Within r2SCAN+rVV10, a surface Ir atom (bonded to H and 9 Ir, and to Al of the adsorbate; 1.2 Å below the adsorbate-free surface's top heavy atom; one of 2 alike) beside reacted AlH3(NMe3) (split into C3H11AlN (on Ir and O) and H (on Ir)) on (111) surface of iridium with 25% of its fcc hollows occupied by oxygen in a 2×2 superstructure (adsorption density 0.98 nm⁻²) (remark: other products may be lower) is found to have a bond length Ir-H of 1.62 Å, a shortest bond length Ir-Ir of 2.65 Å, a longest bond length Ir-Ir of 2.83 Å and a bond length Ir-Al (to the adsorbate) of 2.47 Å.